First-principles data

Within r2SCAN meta-GGA, the random-alloy phase of CaCu₀.₂₅Au₀.₇₅In₂ in #63 is found to have a mean Ca–Au NN distance of 3.20 Å, a mean Ca–Cu NN distance of 3.20 Å, a mean Au–In NN distance of 2.85 Å and a mean Cu–In NN distance of 2.76 Å.

The random-alloy phase of Sc₀.₂₅Y₀.₇₅Ni₄As₂ in #136 was studied in r2SCAN meta-GGA, where its mean Y–Ni NN distance equals 3.16 Å, its mean Y–As NN distance equals 2.90 Å, its mean Sc–Ni NN distance equals 3.16 Å and its mean Sc–As NN distance equals 2.84 Å.

The random-alloy phase of Cu₂Cd₀.₅Mn₀.₅GeS₄ in #31 was studied in r2SCAN meta-GGA, where its mean Cd–S NN distance equals 2.54 Å and its mean Mn–S NN distance equals 2.43 Å.

The random-alloy phase of CaNiCoGe₂ in #139 was studied in r2SCAN meta-GGA, where its mean Ni–Ge NN distance equals 2.35 Å and its mean Co–Ge NN distance equals 2.33 Å.

Within r2SCAN meta-GGA, the random-alloy phase of Cu₂CdSiSe₀.₄₁₇S₃.₅₈₃ in #31 is found to have a mean Cu–Se NN distance of 2.43 Å, a mean Cu–S NN distance of 2.30 Å, a mean Cd–Se NN distance of 2.63 Å, a mean Cd–S NN distance of 2.55 Å, a mean Si–Se NN distance of 2.28 Å and a mean Si–S NN distance of 2.15 Å.

Within r2SCAN+U, a random alloy of V0.75Al1.25O3 in C2/c is found to have a mean V–O NN distance of 2.01 Å and a mean Al–O NN distance of 1.93 Å.

Within r2SCAN meta-GGA, the random-alloy phase of Hf₀.₆₂₅Zr₀.₃₇₅O₂ in #14 is found to have a mean Zr–O NN distance of 2.16 Å and a mean Hf–O NN distance of 2.15 Å.

Within r2SCAN+rVV10, a random alloy of Sc2Te1.5Se1.5 in Fddd is found to have a mean Sc–Te NN distance of 2.89 Å and a mean Sc–Se NN distance of 2.73 Å.

The random-alloy phase of MgS₀.₁₁₁Se₀.₈₈₉ in #216 was studied in r2SCAN+rVV10, where its mean Mg–Se NN distance equals 2.56 Å and its mean Mg–S NN distance equals 2.47 Å.

A random alloy of AgInTe0.5Se1.5 in I-42d was studied in r2SCAN+rVV10, where its mean Ag–Te NN distance equals 2.77 Å, its mean Ag–Se NN distance equals 2.64 Å, its mean In–Te NN distance equals 2.78 Å and its mean In–Se NN distance equals 2.61 Å.